Calculated properties

1. Ca2 O8 Sr1 V2 (R-3, #148): r2SCAN meta-GGA ΔH_f -3.12 eV per atom
2. O4 Pb3 (Pbam, #55): r2SCAN meta-GGA ΔH_f -1.13 eV per atom [measured: O4 Pb3 (P42/mbc): formation enthalpy -718 kJ/mol (298 K)]
3. La2 O5 Sn1 (Pnma, #62): r2SCAN meta-GGA ΔH_f -3.03 eV per atom
4. Ni1 P1 Rh1 (P-62m, #189): r2SCAN meta-GGA ΔH_f -0.64 eV per atom